Calculated properties

Calculations on lanthanum substituting for nickel (La_Ni) in NiSi (nickel monosilicide) (No. 62) (Δμi ≤ 0 and vacancy E_f ≥ 0 as the only bounds on the rich limits, no limits from other compounds) with optB86b-vdW on r²SCAN geometries (remark: not checked against measurements) yield a dissolution energy of La from bulk La (Ni-rich) of 4.55 eV and a dissolution energy of La from bulk La (Si-rich) of 3.57 eV.

Calculations on platinum substituting for iridium (Pt_Ir) in IrO₂ (iridium dioxide) (No. 136) with DFT-r2SCAN (remark: not checked against measurements) yield a solution energy of Pt relative to bulk Pt and bulk Ir of 1.11 eV.

Calculations on Os on Al's site in AuAl2 (Fm-3m) with optB86b-vdW on r²SCAN geometries (remark: not checked against measurements) yield a solution energy of Os relative to bulk Os and bulk Al of 3.01 eV.

Calculations on Ca on Nb's site in NbN (P-6m2) (rich limits set by the pure elements or spontaneous vacancies, ignoring other compounds) with DFT-r2SCAN (remark: not checked against measurements; a structure wasn't relaxed in its final electronic state) yield a dissolution energy of Ca from bulk Ca (Nb-rich) of 2.57 eV and a dissolution energy of Ca from bulk Ca (N-rich) of -0.09 eV.

Calculations on manganese substituting for carbon in tetragonal Ti2CN (I41/amd) (an ordered alloy) with DFT-r2SCAN (remark: not checked against measurements) yield a solution energy of Mn relative to bulk Mn and diamond of 6.39 eV.

With optB86b-vdW on r²SCAN geometries, we obtain for bismuth substituting for aluminum in cubic ScAl (Pm-3m) (remark: not checked against measurements) a solution energy of Bi relative to bulk Bi and bulk Al of 0.98 eV.

With DD-PBE0 on r²SCAN geometries, we obtain for an extra Ir atom in amorphous Zr2Al2O7 (charge +3, Fermi level at mid-gap, mean over cells' lowest sites) (remark: not checked against measurements; a learned potential made the glass) a solution energy with a gas-phase Ir atom as reference of -3.11 eV.

With DD-PBE0 on r²SCAN geometries, we obtain for an extra Ni atom in porous organosilicate glass (SiCOH) with two methyl groups to three Si (charge +1, Fermi level at mid-gap, mean over cells' lowest sites) (remark: not checked against measurements; the glass is a bond-switching model) a solution energy with a gas-phase Ni atom as reference of -1.92 eV.

Calculations on bismuth substituting for palladium (Bi_Pd) in Pd₂Si (palladium silicide) (No. 189) (lowest-energy inequivalent site) with PBEsol on r²SCAN geometries (remark: not checked against measurements) yield a solution energy of Bi relative to bulk Bi and bulk Pd of 2.49 eV.

Calculations on the V_Ti–F complex in RuTi (No. 221) (F neighbors: 1 Ru + 4 Ti, one Ru relocated (Ru site → Ti site), incl. vacancy formation energy, μ(F) from HF (reactant) and H₂ (product), μ(Ti) from elemental Ti) with DFT-r2SCAN (remark: not checked against measurements) yield a dissolution energy neglecting zero-point vibrations of 5.05 eV and a ZPE-corrected solution energy of 4.99 eV.

With RPBE on rescaled r²SCAN geometries, we obtain for one helium atom captured by a single vacancy in Al (aluminum) (No. 225) (He coordinated by 12 Al, vacancy formation energy included, referenced to He gas) (remark: not checked against measurements) a dissolution energy neglecting zero-point vibrations of 1.72 eV and a dissolution energy with r2SCAN zero-point correction of 1.79 eV.

With DFT-r2SCAN, we obtain for a rhodium interstitial defect (Rhᵢ) in Ta₄N₅ (No. 87) (remark: not checked against measurements) a solution energy of Rh relative to bulk Rh of 3.02 eV.

With PBEsol on r²SCAN geometries, we obtain for interstitial Ru in amorphous MgAl₂O₄ (charge state q = -1, electron chemical potential at midgap, average over the cells' most stable sites) (remark: not checked against measurements; a learned potential made the glass) a solution energy relative to bulk Ru of 5.90 eV and a solution energy with a gas-phase Ru atom as reference of -1.87 eV.

With DFT-r2SCAN, we obtain for the V_Zr–B complex in ZrN (zirconium mononitride) (No. 225) (3 N around B, vacancy creation plus B insertion, α-boron and elemental Zr reservoirs) (remark: not checked against measurements) a dissolution energy neglecting zero-point vibrations of 4.80 eV.

Calculations on Mn on Si's site in RhSi (Pnma) with RPBE on r²SCAN geometries (remark: not checked against measurements) yield a solution energy of Mn relative to bulk Mn and bulk Si of 2.17 eV.

Calculations on molybdenum substituting for rhodium (Mo_Rh) in RhAl (rhodium aluminide) (No. 221) (Δμi ≤ 0 and vacancy E_f ≥ 0 as the only bounds on the rich limits, no limits from other compounds) with RPBE on r²SCAN geometries (remark: not checked against measurements) yield a dissolution energy of Mo from bulk Mo (Rh-rich) of 1.82 eV and a dissolution energy of Mo from bulk Mo (Al-rich) of 0.23 eV.